Computed values

Compound  Symmetry  Theory  Result
LaPt<sub>2</sub>Zn<sub>5</sub>  Immm, No. 71  r2SCAN meta-GGA  hyperbolic spectral bandwidth Δ(ħω) 0.00 eV; mean imaginary dielectric constant ε₂ due to interband transitions at wavelengths of 800 to 2500 nm 50
La<sub>8</sub>CoNiPt<sub>2</sub>  P2/m, No. 10  r2SCAN meta-GGA  on-site magnetic moment m_Co 0.22 μ_B; on-site magnetic moment m_Ni 0.06 μ_B
YNi<sub>4</sub>Au<sub>3</sub>O<sub>12</sub>  Im-3, No. 204  r2SCAN+U  modulus of the Ni atomic spin moment with SO coupling 1.23 μ_B; total m<sub>s</sub> (with SOC) 4.04 μB per formula unit
NiCrO(PO4)  C2/c  r2SCAN+U  formation energy per atom -2.20 eV/atom
AlB2-type ScB<sub>2</sub>  P6/mmm, No. 191  r2SCAN meta-GGA  visible transmittance T<sub>vis</sub> at a film thickness of 10 nm 37 %; hyperbolic spectral bandwidth Δ(ħω) 0.00 eV; mean imaginary dielectric constant ε₂ due to interband transitions at wavelengths of 800 to 2500 nm 0.70
Sc<sub>5</sub>ZrNi<sub>4</sub>  P4/mmm, No. 123  r2SCAN meta-GGA  volume dependence of the magnetic moment, ∂ln m/∂ln V 18.7; bulk modulus 99.9 GPa
(NH<sub>4</sub>)<sub>3</sub>Al<sub>2</sub>(PO<sub>4</sub>)<sub>3</sub>  C2/c, No. 15  r2SCAN meta-GGA  m<sub>e</sub>* (10° from [10−1]) 0.54 m₀; m<sub>e</sub>* perpendicular to that axis 0.49 m₀
RbNaIn<sub>2</sub>Br<sub>4</sub>  P2/m, No. 10  r2SCAN+rVV10  effective mass of holes at 5° to the c-axis 1.2 m₀; hole effective mass along the b axis 3.0 m₀; hole effective mass at 5 degrees from the direction perpendicular to the bc plane 4.4 m₀
ScHf<sub>2</sub>Sb  Cmcm, No. 63  r2SCAN meta-GGA  free-carrier plasma energy without interband screening 2.67 eV; smallest eigenvalue of the unscreened plasma frequency tensor 2.08 eV; lowest plasmon energy 16.13 eV; solar absorptivity of the opaque material 50 %; visible transmittance T<sub>vis</sub> at a film thickness of 10 nm 32 %; hyperbolic spectral bandwidth Δ(ħω) 0.00 eV
Cs3AgF6  I4/mmm  r2SCAN meta-GGA  computed band-gap energy 0.60 eV
Y<sub>3</sub>Mg<sub>7</sub>  C2/m, No. 12  r2SCAN meta-GGA  interband part of Im ε(ω) at a photon energy of 0.5 eV 78; interband part of Im ε(ω) at a photon energy of 0.75 eV 47; interband part of Im ε(ω) at a photon energy of 1 eV 34; interband part of Im ε(ω) at a photon energy of 1.25 eV 24; interband part of Im ε(ω) at a photon energy of 1.5 eV 22; interband part of Im ε(ω) at a photon energy of 2 eV 17
AlVO4  Pnc2  r2SCAN meta-GGA  c-axis hole mass m<sub>h</sub>,c 2.4 m₀; m<sub>h</sub>* (∥ a) 4.0 m₀; hole effective mass along the b axis 8.3 m₀